formula; case; theory; remark; initial-state Ga 1s binding-energy shift (relative to its element's mean in the defect-free film) [eV]; initial-state Ga 1s binding-energy shift (relative to the same atom without the defect) [eV]
low-density a-InGaZnO₄ (ρ = 4.75 g/cm³); "Ga atom (bonded to 4 O; 3.05 Å from the defect) at interstitial H (charge -1; as a hydroxyl; nearest metals Ga at 2.3 Å, In at 2.6 Å, Zn at 3.0 Å, Ga at 3.1 Å and In at 3.1 Å)"; r2SCAN meta-GGA; "not checked against measurements; a learned potential made the glass; metals trap two of the electrons, and in HSE06 such forms are almost never as stable as charge +1; without the cell's charged background, about 0.2 eV higher per unit of positive charge; with the core hole its sign may differ"; -0.11; -0.40